HfO2 (space group Pca21), N on O's site next to N on O's site, charge +1, spin 1/2, on the O site with 3 Hf at a mean 2.10 Å and the O site with 3 Hf at a mean 2.10 Å, about C1 symmetry, nucleus: Hf with 6 O at 2.04 to 2.25 Å and 1 N at 2.35 Å, 3.2 Å from the atom with the most spin by PBEsol on HSE06 geometries (remark: the electron may be partly the host's own; the isotropic part lacks core polarization) => isotropic ¹⁷⁷Hf hyperfine coupling a 79.4 MHz, axial ¹⁷⁷Hf hyperfine coupling b (A∥ = a + 2b) 5.83 MHz